yttrium zirconium copper silicide (YZrCu₄Si₄) in P4/mmm
functional: GGA-PBEsol
product of λ and the phonons' mean square energy: 148 meV²
logarithmic mean energy of the phonons that couple: 21.4 meV

CrSi2-type HfSn₂
functional: GGA-PBEsol
product of λ and the phonons' mean square energy: 63 meV²
logarithmic mean energy of the phonons that couple: 12.1 meV

1T-platinum(IV) selenide
functional: GGA-PBEsol
product of λ and the phonons' mean square energy: 91 meV²
logarithmic mean energy of the phonons that couple: 15.7 meV

Ti3Al in P63/mmc
functional: GGA-PBEsol
product of λ and the phonons' mean square energy: 125 meV²
logarithmic mean energy of the phonons that couple: 21.9 meV

PtCdPb in F-43m
functional: r²SCAN
product of λ and the phonons' mean square energy: 35 meV²
logarithmic mean energy of the phonons that couple in r2SCAN: 7.9 meV

intermetallic Nb₂ReTc in Fm3̄m
functional: GGA-PBEsol
product of λ and the phonons' mean square energy: 100 meV²
logarithmic mean energy of the phonons that couple: 22.7 meV
thermodynamic critical field at 0 K: 0 mT

Rh3InSnSe2 in R-3m
functional: GGA-PBEsol
product of λ and the phonons' mean square energy: 61 meV²
logarithmic mean energy of the phonons that couple: 10.1 meV

Cr3Si-type Mo₃Al
functional: GGA-PBEsol
product of λ and the phonons' mean square energy: 206 meV²
logarithmic mean energy of the phonons that couple: 24.8 meV